DFT results

When ZnCl_ads on molybdenum (110) is calculated with rev-vdW-DF2 (remark: some starts fell apart, so it may be short-lived), the net Bader charge on the adsorbate is -0.46 e, the work function change on adsorption (one adsorbate per 1.12 nm²) is -0.09 eV and the highest harmonic wavenumber of the adsorbate is 227 cm-1.
When H2/h-BN (freestanding monolayer) (intact molecule, surface coverage 0.74 nm^-2) is calculated with r2SCAN+rVV10, the net Bader charge on the adsorbate is 0.00 e and the vacuum level shift on adsorption is 0.00 eV.
We ran rev-vdW-DF2 on CH3CH2O on Ru(0001) at an initial Cp coverage of 1.9 nm⁻² (slab area 1.59 × 10⁻¹⁴ cm² per cell) and found that its net Bader charge on the adsorbate is -0.52 e, its work function change on adsorption is -0.21 eV and its highest harmonic wavenumber of the adsorbate is 3004 cm-1.
When AlMe2Cl adsorbed on amorphous InGaZnO4 with 6.9 OH per nm² (coverage 0.86 per nm², intact) is calculated with r2SCAN+rVV10 (remark: one small patch, and a learned potential made the glass; the surface is metastable, as it has a lower form; a bond of the surface opens), the net Bader charge on the adsorbate is 0.12 e and the vacuum level shift on adsorption is 0.46 eV.
We ran rev-vdW-DF2 on SiFN(CH3)2 adsorbed on the silicon-terminated (021) face of the C49 polymorph of TiSi2 (a axis shortest, b axis longest) and found that its net Bader charge on the adsorbate is -0.40 e, its work function change on adsorption (one adsorbate per 1.36 nm²) is -0.60 eV and its highest harmonic wavenumber of the adsorbate is 3018 cm-1.
We ran rev-vdW-DF2 on CH3O adsorbed on Al-terminated θ-CuAl2(001) and found that its net Bader charge on the adsorbate is -0.97 e, its work function change on adsorption (one adsorbate per 1.46 nm²) is -0.36 eV and its highest harmonic wavenumber of the adsorbate is 3024 cm-1.
We ran r2SCAN+rVV10 on hexafluoroacetylacetone (enol) adsorbed on bare α-quartz SiO2(0001), closed by siloxane bridges (intact molecule, surface coverage 0.70 nm^-2) and found that its net Bader charge on the adsorbate is -0.01 e and its vacuum level shift on adsorption is 0.05 eV.
We ran rev-vdW-DF2 on CH3CH2CH2C adsorbed on Pt(111) and found that its net Bader charge on the adsorbate is -0.02 e, its work function change on adsorption (one adsorbate per 1.29 nm²) is -0.59 eV and its highest harmonic wavenumber of the adsorbate is 3008 cm-1.
When RuCpEt(CO)2 adsorbed on amorphous Si3N4 with 4.3 NH2 and 4.3 NH per nm² (intact molecule, surface coverage 0.86 nm^-2) is calculated with r2SCAN+rVV10 (remark: one small patch, and a learned potential made the glass; the surface is metastable, as it has a lower form; at best metastable, as a reacted form is lower in r2SCAN+rVV10), the net Bader charge on the adsorbate is -0.03 e and the vacuum level shift on adsorption is 0.56 eV.
When CO adsorbate on a hydroxylated TiO2(001) anatase surface with a terminal OH coverage of 4.7 per nm² (intact molecule, surface coverage 0.78 nm^-2) is calculated with r2SCAN+rVV10 (remark: the real surface's reconstruction is left out), the net Bader charge on the adsorbate is 0.02 e and the vacuum level shift on adsorption is -0.06 eV.
When SiMe3Cl adsorbed on bare NiSi(010), in the setting Pnma, whose b is the shortest axis (intact molecule, surface coverage 0.89 nm^-2) is calculated with r2SCAN+rVV10 (remark: the thin slab distorts; the surface is metastable, as it has a lower form; at best metastable, as a reacted form is lower in r2SCAN+rVV10), the net Bader charge on the adsorbate is 0.01 e and the work function change on adsorption is -1.02 eV.
When CH3CH2C surface species on an Al3Ti(110) slab with aluminum termination is calculated with rev-vdW-DF2, the net Bader charge on the adsorbate is -1.75 e, the work function change on adsorption (one adsorbate per 1.4 nm²) is -0.11 eV and the highest harmonic wavenumber of the adsorbate is 2994 cm-1.